beta-Ga2O3 in C2/m, Li on Ga's site next to a vacancy of O, charge -1, spin 1/2, on the O site with 3 Ga at a mean 1.91 Å and the Ga site with 6 O at a mean 2.00 Å, about C1 symmetry, nucleus: Li with 5 O at 1.93 to 2.25 Å, part of the defect, 3.45 Å from the atom with the most spin by r2SCAN on HSE06 geometries (remark: this charge is never the stable one) → isotropic HFCC of ⁷Li 0.03 MHz, anisotropic ⁷Li hyperfine constant b (A∥ = a + 2b) 1.02 MHz, ⁷Li quadrupole coupling constant (QCC) -0.17 MHz, Voronoi spin population of the atom 0.030 electrons